Calculated properties

DFT-PBE predicts that a Hf-on-Nb substitution (Hf$_\text{Nb}$) in WC-type niobium nitride (sublattice concentration 1/18) (remark: doubtful) has a density of states within about 0.4 eV of the Fermi energy of 0.186 states/eV per atom.

WC gives NbMoS$_4$ (P$\bar{6}$m2) (+3% biaxial strain in the (0001) plane) (remark: doubtful) a density of states within about 0.4 eV of the Fermi energy of 0.377 states/eV per atom.

WC gives Nb$_2$ZrTiO$_8$ (I4/mmm) (remark: doubtful) a density of states within about 0.4 eV of the Fermi energy of 0.602 states/eV per atom and a spin polarization P close to the Fermi level of 20.55 %.

DFT-PBE predicts that a N-on-C substitution (N$_\text{C}$) in B1 tantalum carbide (sublattice concentration 1/16) has a density of states within about 0.4 eV of the Fermi energy of 0.302 states/eV per atom.

LDA+SOC predicts that a P-on-Ge substitution (P$_\text{Ge}$) (site 1 of 3) in SnGe (P3m1) (sublattice concentration 1/12) has a density of states within about 0.4 eV of the Fermi energy of 0.201 states/eV per atom.

DFT-r2SCAN predicts that a Se-on-S substitution (Se$_\text{S}$) in lautite (CuAsS) (Pnma) (sublattice concentration 1/8) has a density of states within about 0.4 eV of the Fermi energy of 0.075 states/eV per atom.

DFT-PBEsol predicts that Ni$_4$AuCuSn$_2$ (R$\bar{3}$m) has a density of states within about 0.4 eV of the Fermi energy of 0.506 states/eV per atom.

DFT-PBE predicts that a Bi-on-Ti substitution (Bi$_\text{Ti}$) in TiMoN$_2$ (P$\bar{6}$m2) (sublattice concentration 1/9) has a density of states within about 0.4 eV of the Fermi energy of 0.425 states/eV per atom.